Computed values

Formula & Space group & Theory & net magnetization [Bohr magnetons per atom] \\
\hline
Zn8Mn & I4/mmm, tetragonal & r2SCAN & 0.00 \\